DFT results

Al5As4Sb (I-4) was studied in PBEsol+D3, where its hole eff. mass (directional harmonic avg.) equals 0.224 mₑ.
Within DFT-r2SCAN, LaBiAl2O6 (P-3m1) is found to have a hole eff. mass (directional harmonic avg.) of 1.964 mₑ and an optical transition energy (median) of 8.368 eV.
Within r2SCAN+rVV10, Ti2SnZrS8 (P3m1) is found to have a hole eff. mass (directional harmonic avg.) of 0.971 mₑ.
Li2InNiF8 (Cmmm) (at 3 GPa) was studied in DFT-PBEsol (remark: doubtful), where its hole eff. mass (directional harmonic avg.) equals 4.593 mₑ.
Within DFT (LDA), PTO (PbTiO3) (Amm2) is found to have a hole eff. mass (directional harmonic avg.) of 0.445 mₑ.
Within DFT-r2SCAN, LT-TiPtGe (+1.2% shear strain between [001] and [110]) is found to have a hole eff. mass (directional harmonic avg.) of 0.630 mₑ, a ΔE vs. the undeformed cell of 0.699 meV/atom and a shear component of the stress tensor of 1.064 GPa.
ordered Ag2GeS2Te0.5Se0.5 (Cm) (+1% biaxial strain in the (001) plane) was studied in DFT-r2SCAN, where its hole eff. mass (directional harmonic avg.) equals 0.271 mₑ, its ΔE vs. the undeformed cell equals 1.022 meV/atom and its ⟨σ_∥⟩ (tension positive) equals 0.737 GPa.
Within TPSS, barium platinate (BaPtO3) (P63/mmc) (on the lattice of BaNiO3) (remark: doubtful: the gap is so narrow that the bands may be inverted) is found to have a hole eff. mass (directional harmonic avg.) of 0.758 mₑ.
Within MGGAC, KScSe2 (P3m1) (remark: doubtful) is found to have a hole eff. mass (directional harmonic avg.) of 0.529 mₑ.
Within DFT-r2SCAN, monoclinic ZrO2 (P21/c) (remark: doubtful) is found to have a hole eff. mass (directional harmonic avg.) of 2.644 mₑ.
Within DFT (LDA), C10H10F6IN2P (C2/m) (remark: doubtful) is found to have a hole eff. mass (directional harmonic avg.) of 1.618 mₑ.
Cs5AuAs2 (R-3m) was studied in MN15-L, where its hole eff. mass (directional harmonic avg.) equals 0.724 mₑ.